We ran optB88-vdW//rev-vdW-DF2 on Mo((CH3)3CN)2(N(CH3)2)2 adsorbed on Mo(321) precovered with 7.8 H per nm² (1.67 nm² cell) (remark: the same calculation in rev-vdW-DF2 missed its lab check on clean surfaces; an adsorbed state may be short-lived) and found that its E_ads − E_ads(clean surface), positive if weaker is 0.61 eV.
We ran r2SCAN+rVV10//rev-vdW-DF2 on CH3 adsorbed on Ir(111) precovered with 1.9 (Cp) per nm² (1.61 nm² cell) (remark: the same calculation in rev-vdW-DF2 missed its lab check on clean surfaces; the layer has a lower arrangement that the search missed; the clean surface's cell may differ in width) and found that its E_ads − E_ads(clean surface), positive if weaker is 0.06 eV.
When WBr5 adsorbed on Si-terminated tetragonal WSi2(112) precovered with 5.6 I per nm² (1.24 nm² cell) is calculated with optB88-vdW//rev-vdW-DF2 (remark: the same calculation in rev-vdW-DF2 missed its lab check on clean surfaces; the surface itself rearranges; the layer has a lower arrangement that the search missed; may include a further rebuilding of the surface; it binds differently on the clean surface), the E_ads − E_ads(clean surface), positive if weaker is 2.60 eV.
We ran r2SCAN+rVV10//rev-vdW-DF2 on PtCl2(CO)2 adsorbed on Si-terminated PtSi(011) (axes b < a < c) precovered with 5.7 Cl per nm² (1.58 nm² cell) (remark: the same calculation in rev-vdW-DF2 missed its lab check on clean surfaces; a pose with a barely broken bond is lower; an adsorbed state may be short-lived; it may split as it lands; the clean surface was searched harder than the layer; it binds differently on the clean surface) and found that its E_ads − E_ads(clean surface), positive if weaker is 1.55 eV.